Computed values

Within DFT-r2SCAN, O interstitial in amorphous In-Ga-Zn-O (In:Ga:Zn = 1:4:1) (at a site where it rests at charge 0 as a peroxide ion, with O bonded to Ga at 1.91 Å, Zn at 1.94 Å, and O bonded to Ga at 1.86 Å, In at 2.26 Å, Fermi level at the conduction band minimum, against ½O2) (remark: a learned potential made the glass; not checked against measurements, and a related check on crystals missed; one site in one model; includes a lasting rearrangement of the glass) is found to have an energy of formation for charge state 0 of 0.90 eV.
The etch step (*Si)GeH2(OH) → *SiH + GeH(OH)(g) (GeH(OH) leaving) on Si(111) surface with each topmost Si atom bonded to one H atom (1.15 nm² cell) was studied in HSE06-D3(BJ)//r2SCAN+rVV10 (remark: its k-points omit Γ, so the gap may be too wide), where its lowest unoccupied energy level of the slab relative to vacuum after the reaction step and removal of any gaseous product equals -3.42 eV.
Within ωB97X-D3(BJ), gaseous BMe(OH)⁺ (singlet, cation of: hydroxo(methyl)boron) is found to have a r(B-C) of 1.498 Å, a r(B-O) of 1.239 Å and a θ(C–B–O) of 176 °.
Within LAK ΔSCF on r2SCAN geometries, a Zr atom (bonded to 7 O at 2.01 to 2.79 Å and 1 N at 2.64 Å; 2.7 Å into the monoclinic ZrO2(010) from the electrode's outer plane) in a stack of TiN(001)/m-ZrO2(010)/TiN(001) stack (remark: atoms' shifts narrowly missed their lab check; one small model of the interface; the stack has a lower, rebuilt form; the stack's own moments are left out; a final state screened by an electron from the metal, up to 1 eV under the poorly screened one; the oxide's binding energies are probably too high) is found to have a Zr 3d binding-energy shift from gaseous ZrF4 (Fermi-level reference for the solid, vacuum-level reference for the gas) of -8.48 eV.